First-principles data

Ti₃ZnC₂ (space group P6₃/mmc), element: Zn, at: M
functional: r2SCAN, harmonic
1D u_rms(Zn) at 0 K (r2SCAN): 0.0545 Å
1D u_rms(Zn) at 298 K (r2SCAN): 0.130 Å